DFT results

According to r²SCAN, orthorhombic BeZn3Se2Te2 (Pmm2) has a ρ of 5.328 g/cm^3, an average nearest-neighbour interatomic distance of 2.470 Å, a cell parameter a of 4.077 Å, a cell length b of 4.089 Å, a cell length c of 11.56 Å and an average nearest-neighbor distance at the 4-coordinate Zn site of 2.538 Å.
According to r²SCAN, CaLa2ZrO6 (R3) has a Voigt–Reuss–Hill shear modulus of 57.32 GPa, an E_VRH of 147.1 GPa, a C11 of 239.3 GPa, a C12 of 117.1 GPa and a C13 of 64.38 GPa.
According to GW (G0W0 from PBE), monoclinic Sc2Ti2O7 (C2/m) has a computed electronic band gap of 5.84 eV.
At the r²SCAN level, tetragonal KLiMgSe2 (I-4m2) shows an E_f of -1.49 eV atom⁻¹.
At the BLYP level, tetragonal ZrS (zirconium monosulfide) (I41md) shows a lowest optical-branch frequency at the BZ center (negative for an imaginary mode) of 144.7 cm-1.
At the HSE06 level, trigonal Al6PAs4Sb (P3m1) shows an atomic volume of 23.4 Å³ per atom.
According to HSE06, Zr2AuAg (I4/mmm) has an atomic volume of 19.6 Å³ per atom.
According to r²SCAN, hexagonal Ti2S (P63/mmc) (cell parameters taken from Zr2S) has an average nearest-neighbour interatomic distance of 2.649 Å and an average nearest-neighbor distance at the 3-coordinate Ti site of 2.649 Å.
At the PBEsol level, cubic SrAg (Pm-3m) (cell parameters taken from SrMg) shows an EPC constant λ of 0.949 and an electronic mean free path ℓ at 300 K of 3.006 nm.
According to BEEF-vdW, cubic CaHfIrAl (F-43m) has a lowest optical-branch frequency at the BZ center (negative for an imaginary mode) of 121.5 cm-1, a strong-absorption onset (α = 10 μm⁻¹) of 1.630 eV, a reflectance R at λ = 589 nm of 64.81 %, a refractive index at 589 nm of 5.293, an extinction coefficient at 589 nm of 4.534 and a refractive index at 193 nm of 1.340.
At the PBEsol level, orthorhombic Ni5Sn (Cmmm) shows an E_f of -0.11 eV atom⁻¹.
According to M05-2X, CsNaMg2As2 (P4mm) (on the lattice of CsNaMg2P2) has a computed minimum direct band gap of 3.587 eV.
According to HSEsol, trigonal ZrNbMo4 (P-3m1) (cell parameters taken from WNbMo4) has a computed electronic band gap of 0.00 eV.
At the LMBJ level, tetragonal B3N2As (I-4m2) (uniaxial [110] strain of +2.25%, laterally clamped) shows a computed electronic band gap of 1.64 eV.
According to PBEsol, BeCd2Hg2Se5 (I-4m2) has a bulk modulus B_0 of 56 GPa.
At the mBEEF level, rhombohedral PtNi2Si4 (R-3m) shows an atomic volume of 13.3 Å³ per atom.
According to HSE06, tetragonal LaCo2Ge2 (I4/mmm) has a DOS within ~0.2 eV of E_F of 0.264 states/eV per atom.
At the SevenNet-l3i5 (machine-learned potential) level, Y2ScInN4 (Cmmm) (-3% uniaxial strain along [010], other dimensions held) shows an energy difference ΔE with respect to the unstrained lattice of 11.08 meV/atom and an applied uniaxial stress (σ > 0 for tension) of -9.254 GPa.
At the PBEsol level, trigonal ordered Rb0.5K0.5ZnAs (P-3m1) shows a ρ of 4.180 g/cm^3, an average nearest-neighbour interatomic distance of 2.810 Å, a cell parameter a of 4.208 Å, a cell length c of 10.49 Å and an average nearest-neighbor distance at the 3-coordinate As site of 2.430 Å.
At the GFN1-xTB (tight binding) level, rhombohedral ordered Ge0.5Si0.5C (R3m) ([1-100]–[0001] shear strain: +3.6%) shows a computed electronic band gap of 0.51 eV.
At the r2SCAN+D3(BJ)-ATM level, rhombohedral Ba3In4O9 (R3) shows an orientationally averaged electronic relative permittivity ε_r,∞ of 4.301, a n_∞ (orientational average) of 2.074 and a linear birefringence (e-ray index minus o-ray index) of 0.042.
At the PBEsol level, tetragonal MgIn2S4 (magnesium indium sulfide) (I-42m) (remark: doubtful) shows a harmonic mean of the directional hole effective masses of 0.490 m_0.
At the PBEsol level, monoclinic LiCuGa2Se2S2 (C2) shows a longitudinal sound speed in the polycrystalline material of 4.662 km/s, a v_t (polycrystal) of 2.465 km/s and a Debye temperature from elastic constants of 300.9 K.
At the PBEsol level, monoclinic ordered Sn0.5Ge0.5 (C2/m) (P = 8 GPa) shows a lowest optical-branch frequency at the BZ center (negative for an imaginary mode) of 24.56 cm-1.